First-principles data

HoAl2 (Fd-3m) | DFT-r2SCAN | atomic volume 20 Å³/atom